Simulation summary

In5Ga2P5As2 (space group R3m) was studied in DFT-HSE06, where its volume per atom equals 25 Å3/atom.
Within DFT-HSE06, MnAl (space group P4/mmm) (at 15 GPa) (remark: doubtful) is found to have a volume per atom of 13 Å3/atom.